DFT results

DFT (PBEsol) predicts that tetragonal Rb₂LiZrOF₅ [No. 107] has a modulus of rigidity (Hill average) of 17.35 GPa, a Young's modulus (Voigt–Reuss–Hill average) of 45.18 GPa, a C11 of 78.73 GPa, a C12 of 17.58 GPa and a C13 of 28.36 GPa.
PET-OMat-S (machine-learned potential) gives WTa5C6 [C222] a modulus of rigidity (Hill average) of 50.60 GPa, a Young's modulus (Voigt–Reuss–Hill average) of 141.2 GPa, a Poisson's ratio (Voigt–Reuss–Hill average) of 0.395, a polycrystalline longitudinal sound velocity of 5.030 km s⁻¹, a S-wave velocity of the polycrystalline material of 2.095 km s⁻¹ and a Debye temperature from elastic wave velocities of 293.2 K.
PET-OMat-S (machine-learned potential) predicts that orthorhombic ScNiCu [No. 63] has a modulus of rigidity (Hill average) of 44.18 GPa, a Young's modulus (Voigt–Reuss–Hill average) of 117.2 GPa, a Poisson's ratio (Voigt–Reuss–Hill average) of 0.327, a polycrystalline longitudinal sound velocity of 5.228 km s⁻¹, a S-wave velocity of the polycrystalline material of 2.654 km s⁻¹ and a Debye temperature from elastic wave velocities of 361.1 K.
PET-OMAD-S (machine-learned potential) gives monoclinic La₄S₂TeSeH₄ [No. 12] a modulus of rigidity (Hill average) of 35.10 GPa, a Young's modulus (Voigt–Reuss–Hill average) of 89.69 GPa, a maximum zone-centre phonon frequency ω_max of the modelled cell of 964.2 cm⁻¹, an alloy formation enthalpy from the P3̄m1 parent compounds La₂SSeH₂ and La₂STeH₂ of 5.459 meV/atom, a Poisson's ratio (Voigt–Reuss–Hill average) of 0.278 and a polycrystalline longitudinal sound velocity of 4.338 km s⁻¹.